Simulation summary

At the DFT-PBE level, B6NP5 (P31m) shows a bulk elastic modulus of 182 GPa.
According to DFT-PBE, a (11-20)-oriented surface of CoAl (cobalt aluminide) (R-3m) (5.4 Å film) has a density of states N(E) averaged over approximately EF ± 0.2 eV of 0.993 states/eV per atom, a spin polarization around the Fermi energy of -47.36 % and a highest spin moment of any atom of 1.104 μ_B.
At the DFT-PBEsol level, Al2GaInN8Sc4 (P2/m) shows a directionally averaged hole effective mass (harmonic mean) of 0.278 m_0, a G_VRH of 150.0 GPa, a VRH Young's modulus of 364.1 GPa and a maximum phonon frequency at Γ (simulation cell) of 707.9 cm⁻¹.
At the DFT-PBE level, a zinc-blende hafnium monocarbide(110) slab (7.1 Å film) shows an electron affinity (EA) of 3.02 eV.
At the DFT (LDA) level, a neutral Tl-on-Pt antisite in PtTl2 (I4/mcm) (24-atom cell) shows a density of states N(E) averaged over approximately EF ± 0.4 eV of 0.463 states/eV per atom.
At the PET-OMat-S (machine-learned potential) level, an In3Sn(010) slab (Cm) (5.5 Å film) shows an E_surf of 0.32 J/m².
According to DFT-PBE, PdPtSi (F-43m) has a density of states N(E) averaged over approximately EF ± 0.2 eV of 0.479 states/eV per atom and a mean Fermi velocity ⟨vF⟩ of 6.195 10⁵ m/s.
At the PET-OMat-S (machine-learned potential) level, GeNi3PdSi3 (Pm) shows a formation energy of -0.42 eV atom⁻¹.
At the DFT-PBEsol level, HfNTi (Cmmm) (remark: doubtful: it includes the strain energy of another functional's geometry) shows a formation energy of -1.56 eV atom⁻¹.
According to DFT-r2SCAN, a neutral copper interstitial (Cu_i) in MoO3 (molybdic oxide) (Pm-3m) (32-atom cell, O-rich) has a defect formation enthalpy ΔHf of -0.03 eV.
At the PET-OMat-S (machine-learned potential) level, CrF6K2Mg (I4/mmm) shows a bulk elastic modulus of 58 GPa.
According to SevenNet-0 (machine-learned potential), a Heusler Co2FeGe(110) slab (8.0 Å film) has an E_surf of 1.69 J/m².
At the SCAN level, LuGa3 (Pm-3m) shows a mean Fermi velocity ⟨vF⟩ of 8.461 10⁵ m/s.
According to PET-OMAD-S (machine-learned potential), a neutral copper interstitial (Cu_i) in Al6As5GaSb2 (Cm) (42-atom cell, from the pure elements) has a defect formation enthalpy ΔHf of 0.95 eV.
At the DFT-PBE level, Hf2ZrTa3N6 (P-62m) shows a lattice parameter along the a axis of 5.288 angstrom, a c of 5.577 angstrom, a crystallographic density Dx of 13.22 g/cc, a mean nearest-neighbour distance of 2.225 angstrom and a shortest interatomic distance of 2.205 angstrom.
At the DFT-PBEsol level, PbS4Sn3 (Pm-3m) (remark: doubtful: the cell and its end members may not have kept one structure) shows a mixing energy relative to PbS and SnS in the Fm-3m structure of 6.042 meV/atom.